Simulation summary

CdPbSeTe [P3m1] / PBEsol / directionally averaged hole effective mass (harmonic mean): 0.369 m0
IrTa [Pm3̄m] / PET-OMat-S (machine-learned potential) (remark: without LO-TO splitting) / maximum zone-center phonon frequency (no LO-TO splitting): 77 1/cm
La2NBi [P4/nmm] / SevenNet-l3i5 (machine-learned potential) / volume per atom: 27.9 Å³ per atom
ScCuMg₂S₄ [I4̄2m] / r2SCAN / ρ: 2.718 g/cc / average nearest-neighbour interatomic distance: 2.381 Å / lattice parameter a: 5.549 Å / unit-cell edge length c: 11.32 Å / average of the 4 shortest interatomic distances from the Sc site: 2.457 Å
MgB₂Te₄ [I4/m] / HSE06 / electron band mass: 0.34 m0
CdCoF5 [Immm], +1.2% shear strain between [010] and [001] / r2SCAN / highest spin magnetic moment among all atomic sites: 3.263 μB / E_strained − E_unstrained: -0.589 meV per atom / tangential stress: -0.129 GPa
W₅Al [C2/m] / HSE06 / volume per atom: 15.6 Å³ per atom
V₂GaAlO₈ [P1̄] / r2SCAN / ρ: 4.771 g/cc / average nearest-neighbour interatomic distance: 1.798 Å / lattice parameter a: 4.407 Å / b lattice parameter: 5.423 Å / unit-cell edge length c: 9.528 Å / average of the 6 shortest interatomic distances from the Al site: 1.914 Å